Calculated properties

Crystal & Space group & Method & Bulk elastic modulus [GPa] \\
\hline
Pd$_{2}$ZrIn & Fm$\bar{3}$m, #225 & PBEsol & 158 \\
Ta$_{8}$B$_{11}$ & Imm2, #44 & r2SCAN & 303 \\
LiAg$_{3}$Au$_{3}$ & P6$_{3}$/m, #176 & r2SCAN & 104 \\
Sc2InTe & P63/mmc & r2SCAN & 62 \\
TiNb$_{4}$Mo$_{3}$ & R$\bar{3}$m, #166 & r2SCAN & 198 \\
Mg$_{2}$RhSi$_{2}$ & C2/m, #12 & r2SCAN & 102 \\
C4N5S3 & P-1 & r2SCAN+rVV10 & 15 \\
ScCrC$_{2}$ & P6$_{3}$/mmc, #194 & r2SCAN+rVV10 & 195 \\